First-principles data

## CaSnN2 (I41/amd)
hybrid DFT (HSE06) results
formation energy per atom: -0.3 eV atom⁻¹

## orthorhombic NaMgWN₃ (Pca2₁)
DFT (r2SCAN) results
formation energy per atom: -0.8 eV atom⁻¹

## Nb2Be17 (R-3m)
r2SCAN-L results
formation energy per atom: -0.2 eV atom⁻¹

## hexagonal Hf₁₂CdPbGe₄C₆ (P6̄)
DFT (r2SCAN) results
formation energy per atom: -0.8 eV atom⁻¹

## Ni2Te (P4/nmm)
DFT (r2SCAN) results
formation energy per atom: 0.0 eV atom⁻¹

## tetragonal OsIr₂ (I4/mmm)
r2SCAN+rVV10 results
formation energy per atom: 0.0 eV atom⁻¹

## TiV2O4 (Fd-3m)
hybrid DFT (HSE06) results
formation energy per atom: -2.8 eV atom⁻¹

## Y2MgBe2Si2O10 (P21/c)
DFT (r2SCAN) results
formation energy per atom: -3.4 eV atom⁻¹

## hexagonal ZnTa₂₇WSi₈N₄₀ (P6̄m2)
DFT (r2SCAN) results
formation energy per atom: -1.2 eV atom⁻¹

## monoclinic NaGaTe₂ (C2/c)
r2SCAN+rVV10 results
formation energy per atom: -0.7 eV atom⁻¹

## RbHf5N6 (P-3m1)
DFT (r2SCAN) results
formation energy per atom: -1.7 eV atom⁻¹

## ReAl2Si (P42/mnm)
r2SCAN+rVV10 results
formation energy per atom: -0.2 eV atom⁻¹

## hexagonal CsTa₃SnSb₄ (P6/mmm)
r2SCAN+rVV10 results
formation energy per atom: -0.3 eV atom⁻¹

## orthorhombic Zr₃Si₂As₄ (Pmm2)
DFT (r2SCAN) results
formation energy per atom: -0.9 eV atom⁻¹

## cubic Ti₉W₉Re₈Tc₆ (Fm3̄m)
DFT (PBEsol) results
formation energy per atom: -0.3 eV atom⁻¹

## monoclinic ScRhIr₂Au₂ (C2/m)
DFT (r2SCAN) results
formation energy per atom: -0.4 eV atom⁻¹

## CaIr2Be2 (C2/m)
DFT (r2SCAN) results
formation energy per atom: -0.4 eV atom⁻¹

## hexagonal KY₂Th₆Al₁₄Te₂ (P6̄m2)
DFT (r2SCAN) results
formation energy per atom: -0.7 eV atom⁻¹

## orthorhombic Ni₃SnAs (Pnma)
DFT (r2SCAN) results
formation energy per atom: -0.2 eV atom⁻¹

## orthorhombic In₄GaTe₅ (Cmcm)
r2SCAN+rVV10 results
formation energy per atom: -0.4 eV atom⁻¹

## orthorhombic BaTe₂O₇ (P2₁2₁2₁)
DFT (r2SCAN) results
formation energy per atom: -1.5 eV atom⁻¹

## tetragonal GdB₂C₂ (P4/mbm)
DFT (r2SCAN) results
formation energy per atom: -0.5 eV atom⁻¹

## CaMgAl2Si2N6 (P1)
DFT (r2SCAN) results
formation energy per atom: -1.5 eV atom⁻¹

## rock-salt ThGe
DFT (r2SCAN) results
formation energy per atom: -0.9 eV atom⁻¹